aminated (001) surface of monoclinic HfO2 with 3.8 bridging NH2 and 3.8 bridging OH groups per nm², O atom (in CO2; bonded to C, and to Hf of the surface) of reacted CO2 (turned into CH2NO2 (with NH2 from the slab, on Hf)), coverage 0.95 per nm² | HSE06 ΔSCF on r2SCAN+rVV10 geometries (remark: its lab check passed, but had no case like this; the surface is metastable, as it has a lower form; other products may be lower) | O 1s binding energy (referenced to the vacuum level of the adsorbate-free surface, calibrated to one measured line) 536.44 eV | binding energy offset of the oxygen 1s photoemission peak from the substrate's own peak 1.75 eV
α-cristobalite SiO2(101) with 4.9 single silanols per nm², surface O atom (bonded to Si, and to B of the adsorbate; 0.1 Å below the adsorbate-free surface's top heavy atom; one of 2 alike) beside the adsorbed product of the step O-H* + O-BCl2* → (O)2BCl* + HCl (earlier: BCl3 binds at O-H and loses Cl as HCl), coverage 0.61 per nm² | PBEsol ΔSCF on r2SCAN+rVV10 geometries (remark: its lab check passed, but had no case like this; the product may have lower forms) | O 1s binding energy (referenced to the vacuum level of the adsorbate-free surface, calibrated to one measured line) 538.41 eV | binding energy offset of the oxygen 1s photoemission peak from the substrate's own peak 0.47 eV
GaN(0001), with OH on three in four of the top Ga atoms and H2O on the rest, surface O atom (bonded to H and Ga; accepting an H bond from N, donating an H bond to O; level with the adsorbate-free surface's top heavy atom) beside reacted aniline (turned into C6H8N (with H from the slab, with no bond to the surface)), coverage 0.95 per nm² | r2SCAN ΔSCF on r2SCAN+rVV10 geometries (remark: its lab check passed, but had no case like this; the slab has an unscreened polarization field; the surface is metastable, as it has a lower form; the slab's own field lowers the top's lines by roughly 0.2 eV against the substrate's; other products may be lower) | O 1s binding energy (referenced to the vacuum level of the adsorbate-free surface, calibrated to one measured line) 536.02 eV
surface-hydroxylated anatase TiO2(001) (4.7 OH_t/nm²), surface O atom (bonded to H and 2 Ti; 1.2 Å below the adsorbate-free surface's top heavy atom) beside reacted NF3 (split into NO (with O from the slab, with no bond to the surface) and 3 × F (on Ti)), coverage 0.78 per nm² | r2SCAN ΔSCF on r2SCAN+rVV10 geometries (remark: its lab check passed, but had no case like this; the real surface's full reconstruction is left out; other products may be lower) | O 1s binding energy (referenced to the vacuum level of the adsorbate-free surface, calibrated to one measured line) 537.17 eV | binding energy offset of the oxygen 1s photoemission peak from the substrate's own peak 1.52 eV | initial-state contribution to the substrate-referenced oxygen 1s binding-energy shift 0.35 eV | screening component of the substrate-referenced oxygen 1s binding-energy shift 1.17 eV
bare Pd(111), O atom (bonded to Mo, and to Pd of the surface) of intact adsorbed MoO2Cl2, coverage 0.95 per nm² | RPBE ΔSCF on r2SCAN+rVV10 geometries (remark: its lab check passed, but had no case like this; at best metastable, as a reacted form is lower) | O 1s binding energy (referenced to the Fermi level, calibrated to one measured line) 529.83 eV
Si(100)-(2×1):H,OH with one of each on every dimer and all OH along the same edge of the row, O atom (in C3HCoNO4; bonded to C; accepting an H bond from O; one of 3 alike) of reacted Co(CO)3(NO) (turned into C3HCoNO4 (with H from the slab, on Si)), coverage 0.85 per nm² | HSE06 ΔSCF on r2SCAN+rVV10 geometries (remark: its lab check passed, but had no case like this; the surface is metastable, as it has a lower form; other products may be lower) | O 1s binding energy (referenced to the vacuum level of the adsorbate-free surface, calibrated to one measured line) 537.49 eV
chlorinated α-Al2O3(0001) surface with 5.1 nm⁻² terminal Cl and 5.1 nm⁻² bridging OH, surface O atom (bonded to 3 Al, and to Si of the adsorbate; 2.6 Å below the adsorbate-free surface's top heavy atom) beside the adsorbed product of the step O-H* + SiH2(NEt2)2 → O-SiH2(NEt2)* + HNEt2, coverage 0.73 per nm² | PBEsol ΔSCF on r2SCAN+rVV10 geometries (remark: its lab check passed, but had no case like this; the product may have lower forms) | O 1s binding energy (referenced to the vacuum level of the adsorbate-free surface, calibrated to one measured line) 538.76 eV | binding energy offset of the oxygen 1s photoemission peak from the substrate's own peak 0.72 eV
clean (0001) surface of cobalt, O atom (bonded to C, and to Co of the surface; one of 2 alike) of intact adsorbed CoCp(CO)2, coverage 1.19 per nm² | PBEsol ΔSCF on r2SCAN+rVV10 geometries (remark: its lab check passed, but had no case like this) | O 1s binding energy (referenced to the Fermi level, calibrated to one measured line) 530.92 eV
hydroxylated w-ZnO(0001) with a bridging OH coverage of 5.6 nm⁻², surface O atom (bonded to 2 Zn, and to Sn of the adsorbate; 0.2 Å above the adsorbate-free surface's top heavy atom) beside the adsorbed product of the step O-H* + SnMe(NMe2)3 → O-SnMe(NMe2)2* + HNMe2, coverage 0.92 per nm² | r2SCAN ΔSCF on r2SCAN+rVV10 geometries (remark: its lab check passed, but had no case like this; the slab has an unscreened polarization field; the slab's own field lowers the top's lines by roughly 0.2 eV against the substrate's; the product may have lower forms) | O 1s binding energy (referenced to the vacuum level of the adsorbate-free surface, calibrated to one measured line) 532.34 eV | binding energy offset of the oxygen 1s photoemission peak from the substrate's own peak -0.93 eV | initial-state contribution to the substrate-referenced oxygen 1s binding-energy shift -0.86 eV
monoclinic ZrO2(-111) hydroxylated to 4.5 bridged OH groups/nm², surface O atom (bonded to 3 Zr, and to Zr of the adsorbate; 0.8 Å below the adsorbate-free surface's top heavy atom) beside intact adsorbed Zr(NMe2)4, coverage 0.75 per nm² | HSE06 ΔSCF on r2SCAN+rVV10 geometries (remark: its lab check passed, but had no case like this; a bond of the surface opens) | O 1s binding energy (referenced to the vacuum level of the adsorbate-free surface, calibrated to one measured line) 534.63 eV | binding energy offset of the oxygen 1s photoemission peak from the substrate's own peak 0.00 eV
Pt(111), with a quarter layer of O in fcc hollows (2×2), O atom (in CO; bonded to C) of the adsorbed product of the step Ru(dmbd)(CO)3 → Ru(dmbd)(CO)2* + CO* (dmbd = 2,3-dimethylbutadiene), coverage 0.94 per nm² | RPBE ΔSCF on r2SCAN+rVV10 geometries (remark: its lab check passed, but had no case like this; the program warned about the relaxation's electronic state; the product may have lower forms) | O 1s binding energy (referenced to the Fermi level, calibrated to one measured line) 532.74 eV
a-InGaZnO4 (6.9 OH/nm²), O atom (in ClHInO; bonded to H and In, and to Ga of the surface; donating an H bond to O) of the adsorbed product of the step O-InCl2* + H2O → O-InCl(OH)* + HCl (earlier: InCl3 monomer binds at O-H and loses Cl as HCl), coverage 0.86 per nm² | HSE06 ΔSCF on r2SCAN+rVV10 geometries (remark: its lab check passed, but had no case like this; one small patch, and a learned potential made the glass; the surface is metastable, as it has a lower form; the product may have lower forms) | O 1s binding energy (referenced to the vacuum level of the adsorbate-free surface, calibrated to one measured line) 535.81 eV | binding energy offset of the oxygen 1s photoemission peak from the substrate's own peak 1.28 eV
clean β-Si3N4(0001) surface, O atom (in CHO; bonded to C, and to Si of the surface) of reacted HCOOH (split into OH (on Si) and CHO (on N and Si)), coverage 0.67 per nm² | HSE06 ΔSCF on r2SCAN+rVV10 geometries (remark: its lab check passed, but had no case like this; the surface is metastable, as it has a lower form; other products may be lower; less sure, as electrons probably drifted into a level that the hole pulls down) | O 1s binding energy (referenced to the vacuum level of the adsorbate-free surface, calibrated to one measured line) 539.07 eV
clean (111)-oriented Cu2O surface, surface O atom (bonded to H and Cu, and to Si of the adsorbate; donating an H bond to O; 1.1 Å above the adsorbate-free surface's top heavy atom) beside reacted SiHMe3 (split into C3H9Si (on O) and OH (with O from the slab, with no bond to the surface)), coverage 0.81 per nm² | HSE06 ΔSCF on r2SCAN+rVV10 geometries (remark: its lab check passed, but had no case like this; another termination may be more stable; the surface is metastable, as it has a lower form; includes a rearrangement of the slab; other products may be lower) | O 1s binding energy (referenced to the vacuum level of the adsorbate-free surface, calibrated to one measured line) 537.91 eV | binding energy offset of the oxygen 1s photoemission peak from the substrate's own peak 2.24 eV
La2O3(0001) (hexagonal phase, clean surface), surface O atom (bonded to 3 La, and to N of the adsorbate; 0.6 Å above the adsorbate-free surface's top heavy atom) beside reacted NF3 (split into NO (with O from the slab, on La and O) and 3 × F (on La)), coverage 0.83 per nm² | r2SCAN ΔSCF on r2SCAN+rVV10 geometries (remark: its lab check passed, but had no case like this; other products may be lower; a little less sure, as it converged slowly) | O 1s binding energy (referenced to the vacuum level of the adsorbate-free surface, calibrated to one measured line) 536.78 eV
dimerized (100) face of Si0.5Ge0.5, each dimer carrying OH on its silicon atom and H on its germanium atom, with the OH groups zigzagging from side to side along the row, surface O atom (bonded to Si, and to Zr of the adsorbate; 0.1 Å above the adsorbate-free surface's top heavy atom) beside reacted ZrCp(NMe2)3 (turned into C11H24N3Zr (with H from the slab, on O)), coverage 0.82 per nm² | HSE06 ΔSCF on r2SCAN+rVV10 geometries (remark: its lab check passed, but had no case like this; one random arrangement of the alloy; other products may be lower) | O 1s binding energy (referenced to the vacuum level of the adsorbate-free surface, calibrated to one measured line) 534.38 eV
a-Ta2O5 (4.7 OH/nm²), surface O atom (bonded to 2 H and Ta; donating an H bond to O; 2.0 Å below the adsorbate-free surface's top heavy atom) beside reacted SiCl4 (split into Cl3Si (on O) and Cl (with no bond to the surface)), coverage 0.79 per nm² | r2SCAN ΔSCF on r2SCAN+rVV10 geometries (remark: its lab check passed, but had no case like this; one small patch, and a learned potential made the glass; the surface is metastable, as it has a lower form; other products may be lower) | O 1s binding energy (referenced to the vacuum level of the adsorbate-free surface, calibrated to one measured line) 538.89 eV | binding energy offset of the oxygen 1s photoemission peak from the substrate's own peak 3.66 eV | initial-state contribution to the substrate-referenced oxygen 1s binding-energy shift 1.52 eV | screening component of the substrate-referenced oxygen 1s binding-energy shift 2.14 eV
clean (100)-oriented TiN surface, O atom (in C6H5CoO; bonded to C, and to Ti of the surface) of the adsorbed product of the step CoCp(CO)2 → Co(C5H5)(CO)* + CO*, coverage 0.86 per nm² | r2SCAN ΔSCF on r2SCAN+rVV10 geometries (remark: its lab check passed, but had no case like this; the product may have lower forms) | O 1s binding energy (referenced to the Fermi level, calibrated to one measured line) 532.22 eV
hydroxyl-terminated bixbyite Y2O3(111) with 3.1 bridging OH groups per square nanometer, surface O atom (bonded to H and 3 Y; 0.6 Å below the adsorbate-free surface's top heavy atom) beside reacted HCOOH (split into CHO2 (on Y) and H (on O)), coverage 0.52 per nm² | PBEsol ΔSCF on r2SCAN+rVV10 geometries (remark: its lab check passed, but had no case like this; other products may be lower) | O 1s binding energy (referenced to the vacuum level of the adsorbate-free surface, calibrated to one measured line) 535.77 eV | binding energy offset of the oxygen 1s photoemission peak from the substrate's own peak 2.62 eV